Computed values

Pb$_3$CGe$_2$ (P3m1, #156) | PBE | theoretical density: 7.519 g/cm^3 | average nearest-neighbour interatomic distance: 2.556 Å | cell length a: 4.291 Å | c-axis lattice parameter: 10.79 Å | average distance from the Pb site to its first coordination shell: 2.633 Å
half-Heusler ErNiSb (F-43m), -2.25% biaxial strain in the (001) plane | r2SCAN | average electron speed at the Fermi level: 0.188 10⁵ m/s | spin polarisation in the vicinity of the Fermi level: -98.88 % | maximum spin magnetic moment on a single atom: 2.892 μ_B
MgGeTi2O6 (R3, #146) | PBE (remark: without LO-TO splitting) | highest optical phonon frequency at Γ: 675 cm⁻¹
Nb$_4$VN$_5$ (R-3m, #166) | SCAN | mean density of states in a window of roughly ±0.2 eV centred on E$_F$: 0.522 states/eV per atom
A15 Nb3Al (Pm-3n), -0.5% uniaxial strain along [110] | PBE (remark: doubtful: the cells may differ in a second way, such as a distortion that only some of them made, so their differences needn't come from the stated change) | theoretical density: 7.232 g/cm^3 | average nearest-neighbour interatomic distance: 2.668 Å | shortest center-to-vertex distance in the Nb coordination polyhedron: 2.594 Å | longest Nb bond length in the first coordination shell: 3.241 Å | mean lateral strain ε$_{lat}$: 0.376 % [lab value: unstrained Nb3Al (Pm-3n): density = 7.272 g/cm³ (X-ray)]
Ga$_2$SeS (P-3m1, #164) | GW (G0W0@PBEsol) | theoretical energy gap: 2.06 eV
LaSc$_2$S$_4$Cl (P4/mmm, #123) | PET-MAD-S 1.6 (machine-learned potential) (remark: without LO-TO splitting) | highest optical phonon frequency at Γ: 334 cm⁻¹
BaCaTi$_2$O$_6$ (Fm-3m, #225) | WC | theoretical energy gap: 1.83 eV
Pb$_2$SiSe$_4$ (P2$_1$/c, #14) | r2SCAN (remark: doubtful: the result may have an error that comes from the set-up or the analysis) | electron effective mass m*: 0.56 m_0
Pt$_3$Ni$_3$GeSi$_2$ (Pm, #6) | PBEsol | mean density of states in a window of roughly ±0.2 eV centred on E$_F$: 0.245 states/eV per atom
CuInAsCl (I2$_1$2$_1$2$_1$, #24), +1% biaxial strain parallel to (100) | PBEsol | energy relative to the unstrained structure: 0.481 meV per atom | half-trace of the in-plane stress tensor (compression negative): 0.421 GPa
Cu2Mn3VO8 (R-3m) | PBEsol | net spin moment: 0.66 μB/atom